Zr2Ba3S7 [I4/mmm, No. 139] by r2SCAN + SOC → VB spin splitting 0.00 meV, linear spin-splitting coefficient for holes 0.00 eV Å, CB spin splitting 0.00 meV, conduction-band spin-splitting coefficient α 0.00 eV Å